DFT (r2SCAN) run on BaRu2P2 (barium ruthenium phosphide) in I4/mmm finished: D_calc = 6.69 g cm⁻³, atomization energy per atom = 5.36 eV atom⁻¹, density of states at the Fermi level = 0.32 per eV per atom
DFT (r2SCAN) run on RbCdAs (rubidium cadmium arsenide) in P63/mmc finished: D_calc = 4.68 g cm⁻³, E_hull (compound itself excluded from the hull) = 13 meV per atom, atomization energy per atom = 2.09 eV atom⁻¹
r2SCAN+rVV10 run on LiBiCdCl6 in P312 finished: D_calc = 4.11 g cm⁻³, E_hull (compound itself excluded from the hull) = 23 meV per atom, atomization energy per atom = 2.96 eV atom⁻¹
DFT (r2SCAN) run on Nb5Si3 (niobium silicide) in I4/mcm finished: D_calc = 7.13 g cm⁻³, E_hull (compound itself excluded from the hull) = 44 meV per atom, atomization energy per atom = 6.46 eV atom⁻¹, density of states at the Fermi level = 0.47 per eV per atom [experimental value: density 7.19 g/cm³ (β, X-ray)]